Calculated properties

r²SCAN run on SmNi2Ge2 in I4/mmm finished: 450 nm reflectance = 40 %, 550 nm reflectance = 37 %, 633 nm reflectance = 38 %, 650 nm reflectance = 41 %
r²SCAN run on Y2NiGa3 in P3m1 finished: 450 nm reflectance = 47 %, 550 nm reflectance = 57 %, 633 nm reflectance = 58 %, 650 nm reflectance = 57 %
r²SCAN run on monoclinic Pd₈InTe₂ in C2/m, monoclinic finished: 450 nm reflectance = 56 %, 550 nm reflectance = 61 %, 633 nm reflectance = 63 %, 650 nm reflectance = 63 %
r²SCAN run on tetragonal Y₂Zn in I4/mmm, tetragonal finished: 450 nm reflectance = 49 %, 550 nm reflectance = 47 %, 633 nm reflectance = 49 %, 650 nm reflectance = 50 %
r²SCAN run on monoclinic Sr₃RuC₄ in C2/m, monoclinic finished: 450 nm reflectance = 33 %, 550 nm reflectance = 41 %, 633 nm reflectance = 37 %, 650 nm reflectance = 38 %
r²SCAN run on orthorhombic Ho₂ReB₆ in Pbam, orthorhombic finished: 450 nm reflectance = 41 %, 550 nm reflectance = 41 %, 633 nm reflectance = 40 %, 650 nm reflectance = 40 %
r²SCAN run on Ca2Ir2Si in C2/c finished: 450 nm reflectance = 42 %, 550 nm reflectance = 42 %, 633 nm reflectance = 41 %, 650 nm reflectance = 42 %
r²SCAN run on orthorhombic Y₂CoIrSi₄ in Amm2, orthorhombic finished: 450 nm reflectance = 43 %, 550 nm reflectance = 45 %, 633 nm reflectance = 50 %, 650 nm reflectance = 51 %
r²SCAN run on C36 TaZn₂ in P6₃/mmc, hexagonal finished: 450 nm reflectance = 45 %, 550 nm reflectance = 49 %, 633 nm reflectance = 54 %, 650 nm reflectance = 55 %
r²SCAN run on tetragonal Pt₂AgAu₉ in P4/mmm, tetragonal finished: 450 nm reflectance = 57 %, 550 nm reflectance = 58 %, 633 nm reflectance = 61 %, 650 nm reflectance = 63 %
r²SCAN run on monoclinic Y₆P₅Te in C2/m, monoclinic finished: 450 nm reflectance = 35 %, 550 nm reflectance = 35 %, 633 nm reflectance = 34 %, 650 nm reflectance = 34 %
r²SCAN run on hexagonal LuNiP in P6₃/mmc, hexagonal finished: 450 nm reflectance = 30 %, 550 nm reflectance = 48 %, 633 nm reflectance = 51 %, 650 nm reflectance = 50 %
r²SCAN run on cubic Ti₂MoIr in Fm3̄m, cubic finished: 450 nm reflectance = 57 %, 550 nm reflectance = 59 %, 633 nm reflectance = 62 %, 650 nm reflectance = 60 %
r²SCAN run on orthorhombic Hf₃Zn₂Al₃ in Cmcm, orthorhombic finished: 450 nm reflectance = 44 %, 550 nm reflectance = 50 %, 633 nm reflectance = 53 %, 650 nm reflectance = 54 %
r²SCAN run on tetragonal MgCo₂Ga₂ in P4/mbm, tetragonal finished: 450 nm reflectance = 48 %, 550 nm reflectance = 53 %, 633 nm reflectance = 56 %, 650 nm reflectance = 56 %
r²SCAN run on tetragonal RhIr₂Al₃ in P4/mmm, tetragonal finished: 450 nm reflectance = 39 %, 550 nm reflectance = 43 %, 633 nm reflectance = 47 %, 650 nm reflectance = 48 %
r²SCAN run on YTiRu2 in P4/mmm finished: 450 nm reflectance = 50 %, 550 nm reflectance = 57 %, 633 nm reflectance = 54 %, 650 nm reflectance = 54 %
r²SCAN run on orthorhombic Ho₃Ir₃Ga₈ in Immm, orthorhombic finished: 450 nm reflectance = 48 %, 550 nm reflectance = 51 %, 633 nm reflectance = 49 %, 650 nm reflectance = 49 %
r²SCAN run on tetragonal La₂NiIrB₂N₂ in P4̄m2, tetragonal finished: 450 nm reflectance = 37 %, 550 nm reflectance = 42 %, 633 nm reflectance = 38 %, 650 nm reflectance = 38 %
r²SCAN run on tetragonal Zr₂Co₂Ir₂ZnIn in P4̄m2, tetragonal finished: 450 nm reflectance = 46 %, 550 nm reflectance = 50 %, 633 nm reflectance = 47 %, 650 nm reflectance = 47 %
r²SCAN run on triclinic Ta₄Nb₂W₅ in P1̄, triclinic finished: 450 nm reflectance = 52 %, 550 nm reflectance = 54 %, 633 nm reflectance = 57 %, 650 nm reflectance = 58 %
r²SCAN+rVV10 run on monoclinic La₄PtAsTe₂ in P2/m, monoclinic finished: 450 nm reflectance = 31 %, 550 nm reflectance = 29 %, 633 nm reflectance = 24 %, 650 nm reflectance = 24 %
r²SCAN run on hexagonal ZrNb₆Sn₆ in P6/mmm, hexagonal finished: 450 nm reflectance = 47 %, 550 nm reflectance = 51 %, 633 nm reflectance = 54 %, 650 nm reflectance = 54 %
r²SCAN run on tetragonal HfTiRh in I4mm, tetragonal finished: 450 nm reflectance = 55 %, 550 nm reflectance = 63 %, 633 nm reflectance = 58 %, 650 nm reflectance = 58 %
r²SCAN run on tetragonal TiNb₂Mn in I4/mmm, tetragonal finished: 450 nm reflectance = 60 %, 550 nm reflectance = 59 %, 633 nm reflectance = 60 %, 650 nm reflectance = 61 %
r²SCAN run on monoclinic La₃AgAl₃ in C2/m, monoclinic finished: 450 nm reflectance = 59 %, 550 nm reflectance = 59 %, 633 nm reflectance = 59 %, 650 nm reflectance = 59 %
r²SCAN run on cubic La₂Rh₆B in Fm3̄m, cubic finished: 450 nm reflectance = 36 %, 550 nm reflectance = 51 %, 633 nm reflectance = 49 %, 650 nm reflectance = 51 %
r²SCAN run on tetragonal V₅CrAl₂ in I4/mmm, tetragonal finished: 450 nm reflectance = 58 %, 550 nm reflectance = 60 %, 633 nm reflectance = 63 %, 650 nm reflectance = 62 %
r²SCAN run on Sr2Zn3Ga5 in P-4m2 finished: 450 nm reflectance = 56 %, 550 nm reflectance = 58 %, 633 nm reflectance = 61 %, 650 nm reflectance = 60 %
r²SCAN run on tetragonal Ti₄Co₅In in P4/mmm, tetragonal finished: 450 nm reflectance = 54 %, 550 nm reflectance = 50 %, 633 nm reflectance = 51 %, 650 nm reflectance = 51 %
r²SCAN run on orthorhombic Hf₃TiIn in Cmcm, orthorhombic finished: 450 nm reflectance = 51 %, 550 nm reflectance = 55 %, 633 nm reflectance = 58 %, 650 nm reflectance = 58 %
r²SCAN run on rhombohedral Sr₄Pd₂Pt in R3̄m, rhombohedral finished: 450 nm reflectance = 50 %, 550 nm reflectance = 50 %, 633 nm reflectance = 48 %, 650 nm reflectance = 46 %